Q: What does transition-state theory on r2SCAN+rVV10 give for the reaction SnH2* → SnH* + H* (decomposition of an adsorbed fragment; the group's H moves to a surface Ge atom that is two bonds from its site) bridging the two atoms of one dimer (Ge and Ge) on otherwise clean Ge(001)-2×1 (2.56 nm² cell) (remark: this method missed its lab check on barriers)?
A: The log10 of the rate constant of crossing the barrier in s⁻¹ (300 °C) is 8.7, the log10 of the rate constant of crossing the barrier in s⁻¹ (400 °C) is 9.2 and the log10 of the rate constant of crossing the barrier in s⁻¹ (500 °C) is 9.6.

Task: estimate the transition-state theory on r2SCAN+rVV10 result for the reaction O-VO(OiPr)2* + H2O + H2O → O-VO(OH)(OiPr)* + iPrOH + H2O (co-reactant's ligand exchange; following O-H* + VO(OiPr)3 → O-VO(OiPr)2* + iPrOH; the grafted V is bonded to one O of the surface) on α-cristobalite SiO2(101) terminated by 4.9 non-geminal single silanol groups per nm² (1.63 nm² surface cell) (remark: this method missed its lab check on barriers; a higher saddle may lie on the way; the products lie above the transition state).
Answer: log10 of the rate constant of crossing the barrier in s⁻¹ (from the adsorbed state, 100 °C) 2.5, log10 of the rate constant of crossing the barrier in s⁻¹ (from the adsorbed state, 200 °C) 4.3, log10 of the rate constant of crossing the barrier in s⁻¹ (from the adsorbed state, 300 °C) 5.5 and log10 of the rate constant of crossing the barrier in s⁻¹ (from the adsorbed state, 400 °C) 6.3

Task: estimate the transition-state theory on HSE06-D3(BJ)//r2SCAN+rVV10 result for the reaction CH2* → CH* + H* (decomposition of an adsorbed fragment; the group's H moves to a surface Si atom that is two bonds from its site) bridging the two atoms of one dimer (Si and Si) on otherwise clean Si0.5Ge0.5(001)-(2×1) strained to the Si lattice constant (−2.0%) (2.36 nm² surface cell) (remark: r2SCAN+rVV10 missed its lab check on barriers; one random arrangement of the alloy).
Answer: log10 of the rate constant of crossing the barrier in s⁻¹ (400 °C) -3.1, log10 of the rate constant of crossing the barrier in s⁻¹ (600 °C) 0.7, log10 of the rate constant of crossing the barrier in s⁻¹ (800 °C) 3.0 and log10 of the rate constant of crossing the barrier in s⁻¹ (1000 °C) 4.7

Q: What does transition-state theory on r2SCAN+rVV10 give for the reaction Ga(C2H5)3(g) → Ga(C2H5)2* + C2H5* (dissociative adsorption; Ga(C2H5)2 goes to the Si rest atom and C2H5 to the Si adatom) at an adatom and the nearest rest atom (bare Si and bare Si) on clean Si(111)-2x2, adatom model (1.54 nm² surface cell) (remark: this method missed its lab check on barriers)?
A: The log10 of the rate constant of crossing the barrier in s⁻¹ (from the adsorbed state, 400 °C) is 11.1, the log10 of the rate constant of crossing the barrier in s⁻¹ (from the adsorbed state, 600 °C) is 11.5, the log10 of the rate constant of crossing the barrier in s⁻¹ (from the adsorbed state, 800 °C) is 11.7 and the log10 of the rate constant of crossing the barrier in s⁻¹ (from the adsorbed state, 1000 °C) is 11.9.

Q: What does transition-state theory on rev-vdW-DF2//r2SCAN+rVV10 give for the etch step (*N)2(*NH)SiF + HF(g) + NH3(g) → (*N)(*NH)SiF2 + *NH + NH3(g) (HF breaking the Si-N back bond (to *N), with NH3 as the proton's relay) on β-Si3N4(0001) surface with 6.0 NH2 and 6.0 NH groups per nm² (1.50 nm² surface cell) (remark: r2SCAN+rVV10 missed its lab check on barriers; a higher saddle may lie on the way; the saddle covers only a later part of the step)?
A: The log10 of the rate constant of crossing the barrier in s⁻¹ (from the adsorbed state, 25 °C) is -9.7, the log10 of the rate constant of crossing the barrier in s⁻¹ (from the adsorbed state, 250 °C) is -0.1 and the log10 of the rate constant of crossing the barrier in s⁻¹ (from the adsorbed state, 600 °C) is 5.0.

Q: What does transition-state theory on RPBE//r2SCAN+rVV10 give for the reaction O-H* + GeF4 → O-GeF3* + HF (first ligand exchange) on hydroxylated α-Al2O3(0001), with 15.3 bridging OH per nm² (1.37 nm² cell) (remark: r2SCAN+rVV10 missed its lab check on barriers; the products lie above the transition state)?
A: The log10 of the rate constant of crossing the barrier in s⁻¹ (from an intermediate, 100 °C) is 9.1, the log10 of the rate constant of crossing the barrier in s⁻¹ (from an intermediate, 200 °C) is 10.0 and the log10 of the rate constant of crossing the barrier in s⁻¹ (from an intermediate, 300 °C) is 10.5.